We ran r2SCAN on a near-interface C dangling bond with three Si back-bonds at SiO2 on both polar faces of 4H-SiC, in model 4 (0.8 Å into the 4H-SiC from interface 2, the C face, (000-1), of 4H-SiC against SiO2, total charge 0, reaction: C• + H2 → C-H + H) (remark: one path at one site in one model; the reactants have a lower arrangement; the same calculation in HSE06 missed its lab check) and found that its E_a,fwd is 0.11 eV. When a regular In-O bond near the interface of amorphous SiO2 on amorphous InGaZnO4 (model 2) (0.4 Å into the amorphous SiO2 from interface 1, total charge 0, reaction: In-O + H2O → In-OH + H-O) is calculated with HSE06 (remark: one path at one site in one model; the bonds that change differ from those named; an end point may not be fully relaxed; may include a change elsewhere in the stack; the start differs between HSE06 and r2SCAN; not checked against measurements), the E_a,fwd is 2.28 eV and the E_FS − E_IS is 2.08 eV. We ran HSE06 on V_O near the interface of m-HfO2 (001) over amorphous SiO2 (1.5 Å into the monoclinic HfO2 from interface 1, total charge +1, reaction: H in the O vacancy → the vacancy + H on a nearby anion) (remark: one path at one site in one model; not checked against measurements) and found that its E_a,fwd is 2.37 eV, its activation energy for the reverse reaction, E_a,r is 0.57 eV and its E_FS − E_IS is 1.79 eV. When host Al-O bond close to the interface of an amorphous Al2O3 film on amorphous InGaZn4O7 (1.3 Å into the amorphous Al2O3 from interface 2, total charge 0, reaction: Al-O + H2 → Al-H + H-O) is calculated with RPBE (remark: one path at one site in one model; more than one step, with one saddle converged; not checked against measurements), the E_a,fwd is 2.49 eV and the activation energy for the reverse reaction, E_a,r is 0.44 eV. We ran HISS on a trivalent silicon center bonded to one Si and two O atoms near the interface in SiO2-covered Si0.75Ge0.25(110) strained to match Si (1.4 Å into the amorphous SiO2 from interface 1, total charge 0, reaction: Si-H → bare Si + H in a nearby bond) (remark: one path at one site in one model; the bonds that change differ from those named; a lower spin state wasn't relaxed; the same calculation in HSE06 missed its lab check) and found that its E_a,fwd is 3.37 eV and its activation energy for the reverse reaction, E_a,r is 0.72 eV. When V_O close to the interface in SiO2/Si(001) model 2 (1.4 Å into the Si from interface 1, total charge 0, reaction: Si-Si + NH3 → Si-NH2 + H-Si) is calculated with r2SCAN (remark: one path at one site in one model; the bonds that change differ from those named; may include a change elsewhere in the stack; not checked against measurements), the E_a,fwd is 1.18 eV, the activation energy for the reverse reaction, E_a,r is 0.82 eV and the E_FS − E_IS is 0.36 eV. When a Si3≡C• dangling bond near the Al2O3/4H-SiC(0001) interface (1.0 Å into the 4H-SiC from interface 2, the C face, (000-1), of 4H-SiC against Al2O3, total charge 0, reaction: among the atoms of C• + H2, a step that breaks C-H and Al-H and forms C-H, Al-H and Al-H) is calculated with HISS (remark: one path at one site in one model; a more direct path may be much lower; the dangling bond's spin starts on another atom; an end point may not be fully relaxed; more than one step, with one saddle converged; the path dips below its start; the same calculation in HSE06 missed its lab check), the E_a,fwd is 0.13 eV. When O-vacancy defect near the interface of an amorphous HfO2 film on amorphous In2O3 (0.6 Å into the amorphous In2O3 from interface 1, total charge +1, reaction: H in the O vacancy → the vacancy + H on a nearby anion) is calculated with HISS (remark: one path at one site in one model; an end point may not be fully relaxed; not checked against measurements), the E_a,fwd is 1.40 eV. When a regular O atom near the interface of amorphous Al2O3 on ZnO(11-20) (0.5 Å into the amorphous Al2O3 from interface 1, total charge +1, reaction: O-H → H on another O, sought towards the channel's middle) is calculated with r2SCAN (remark: one path at one site in one model; not checked against measurements), the E_a,fwd is 0.42 eV, the activation energy for the reverse reaction, E_a,r is 0.06 eV and the E_FS − E_IS is 0.36 eV. We ran HISS on a regular In-O bond near the interface of amorphous Al2O3 on amorphous In3GaZn2O8 (3.3 Å into the amorphous In3GaZn2O8 from interface 2, total charge 0, reaction: among the atoms of In-O + HF, a step that breaks Zn-O and O-H and forms Zn-O, Zn-O and O-H) (remark: one path at one site in one model; a more direct path may be much lower; not checked against measurements) and found that its E_a,fwd is 1.11 eV and its activation energy for the reverse reaction, E_a,r is 1.48 eV. When an O vacancy near the interface of amorphous ZrO2 on amorphous SiO2 (0.3 Å into the amorphous ZrO2 from interface 1, total charge +1, reaction: H in the O vacancy → the vacancy + H on a nearby anion) is calculated with HSE06 (remark: one path at one site in one model; may include a change elsewhere in the stack; not checked against measurements), the E_a,fwd is 2.01 eV, the activation energy for the reverse reaction, E_a,r is 0.17 eV and the E_FS − E_IS is 1.84 eV. We ran r2SCAN on Si DB with N_2O backbonding near the Si4O5N2/Si(001) interface (1.9 Å into the amorphous Si4O5N2 from interface 1, total charge 0, reaction: Si• + H2 → Si-H + H) (remark: one path at one site in one model; not checked against measurements) and found that its E_a,fwd is 0.62 eV, its activation energy for the reverse reaction, E_a,r is 0.10 eV and its E_FS − E_IS is 0.52 eV. We ran r2SCAN+rVV10 on a vacant O site near the boundary between HfO2/SiO2 and a Si0.75Ge0.25(001) layer constrained to the in-plane Si lattice constant (1.2 Å into the amorphous SiO2 from interface 1, the upper (001) face of Si0.75Ge0.25 against SiO2, total charge 0, reaction: Si-Si + H2 → Si-H + H-Si) (remark: one path at one site in one model; not checked against measurements) and found that its E_a,fwd is 2.08 eV, its activation energy for the reverse reaction, E_a,r is 3.15 eV and its E_FS − E_IS is -1.06 eV. We ran HISS on an N vacancy near the interface of Si3N4 on the polar faces of Al0.25Ga0.75N (1.4 Å into the amorphous Si3N4 from interface 2, the N face, (000-1), of Al0.25Ga0.75N against Si3N4, total charge +2, reaction: H in the N vacancy → the vacancy + H on a nearby anion) (remark: one path at one site in one model; not checked against measurements) and found that its E_a,fwd is 1.45 eV, its activation energy for the reverse reaction, E_a,r is 2.92 eV and its E_FS − E_IS is -1.47 eV. We ran HSE06 on normal O site near the interface of an amorphous HfO2 film on amorphous InGaZn4O7 (2.9 Å into the amorphous InGaZn4O7 from interface 2, total charge +1, reaction: O-H → H on another O, sought towards the channel's middle) (remark: one path at one site in one model; the reactants have a lower arrangement; not checked against measurements) and found that its E_a,fwd is 0.37 eV and its E_FS − E_IS is 0.21 eV. We ran RPBE on O-vacancy defect near the interface of an amorphous Al2O3 film on amorphous InGa3Zn2O8 (4.9 Å into the amorphous InGa3Zn2O8 from interface 1, total charge 0, reaction: the O vacancy + H2 → 2 H on its cations) (remark: one path at one site in one model; not checked against measurements) and found that its E_a,fwd is 1.00 eV, its activation energy for the reverse reaction, E_a,r is 1.06 eV and its E_FS − E_IS is -0.06 eV. We ran r2SCAN on a threefold-coordinated Ga atom with one dangling bond and three N neighbours, near the interface between Al2SiO5 and GaN(0001) (0.9 Å into the GaN from interface 1, the Ga face, (0001), of GaN against Al2SiO5, total charge 0, reaction: Ga• + HF → Ga-F + H) (remark: one path at one site in one model; the start is hardly a minimum; not checked against measurements) and found that its E_a,fwd is 0.03 eV and its E_FS − E_IS is -0.64 eV. When a Ga DB backed by three N atoms near the interface of SiO2 with the polar faces of Al0.25Ga0.75N (0.6 Å into the Al0.25Ga0.75N from interface 1, the metal face, (0001), of Al0.25Ga0.75N against SiO2, total charge 0, reaction: Ga• + H2O → Ga-OH + H) is calculated with RPBE (remark: one path at one site in one model; the released atom ends up bonded, not free; may include a change elsewhere in the stack; the reactants have a lower arrangement; not checked against measurements), the E_a,fwd is 1.47 eV. When Si DB with Si_2O backbonding near the interface of HfO2/SiO2/Si(001) (0.5 Å into the Si from interface 4, the lower (001) face of Si against SiO2, total charge 0, reaction: Si-H + NH3 → Si-NH2 + H2) is calculated with r2SCAN+rVV10 (remark: one path at one site in one model; not checked against measurements), the E_a,fwd is 2.72 eV. We ran r2SCAN on an N DB with three Ga back bonds near the Si3N4/GaN interfaces on the polar faces (1.0 Å into the GaN from interface 2, the N face, (000-1), of GaN against Si3N4, total charge +1, reaction: N-H + H on an anion → bare N + H2) (remark: one path at one site in one model; the bonds that change differ from those named; a doubtful saddle; no saddle lies above both ends; more than one step, with one saddle converged; the path dips below its start; a lower spin state wasn't relaxed; not checked against measurements) and found that its E_a,fwd is 4.08 eV. We ran HSE06 on O-vacancy defect near the interface of an amorphous HfO2 film on amorphous InGa3Zn2O8 (1.4 Å into the amorphous InGa3Zn2O8 from interface 1, total charge +2, reaction: H in the O vacancy + H on a nearby anion → the vacancy + H2) (remark: one path at one site in one model; not checked against measurements) and found that its E_a,fwd is 0.77 eV, its activation energy for the reverse reaction, E_a,r is 0.67 eV and its E_FS − E_IS is 0.10 eV. We ran r2SCAN+rVV10 on a Ga dangling bond (backed by two As and one O) near the interface of Al2O3 on cation-terminated In0.5Ga0.5As(001) (0.5 Å into the In0.5Ga0.5As from interface 1, the upper cation-terminated (001) face of In0.5Ga0.5As against Al2O3, total charge 0, reaction: Ga• + H2 → Ga-H + H) (remark: one path at one site in one model; the released atom ends up bonded, not free; not checked against measurements) and found that its E_a,fwd is 0.89 eV.